Simulation summary

compound & space group & system & experimental value & method & remark & calculated band gap [eV] \\
\hline
InAlAsSb & R3m & - & - & hybrid DFT (HSE06) & - & 0.34 \\
Hg2MgZn3S6 & Cm & +2.25% shear strain between [001] and [010] & - & hybrid DFT (HSE06) & - & 1.83 \\
Sr3Ti2ZrO9 & P-3m1 & +1.2% biaxial strain in the (0001) plane & - & HSE03 & - & 3.33 \\
CsAu2PSe4 & I222 & at 1.5 GPa & - & SOGGA & - & 0.62 \\
Li3PO4 & P-3m1 & - & Li3PO4 (γ, Pnma): band gap 8.0 eV (single crystal) & HISS+SOC & - & 8.56 \\
In2Si & I4/mcm & on the lattice of In2Al & - & r²SCAN+D3(BJ)-ATM & - & 0.00 \\
AgCr4NiTe8 & F-43m & - & - & HSE12 & doubtful & 0.00 \\
Ag2AlBS4 & I-4 & -1.5% biaxial strain in the (001) plane & - & PBEsol0 & - & 3.86 \\